Calculated properties

PBE+D3(BJ) predicts that ReMo₃S₈ [Imm2] (-0.75% [100] uniaxial strain) has a longest center-to-vertex distance in the Mo coordination polyhedron of 2.441 Å and a mean lateral strain ε_lat of 0.165 %.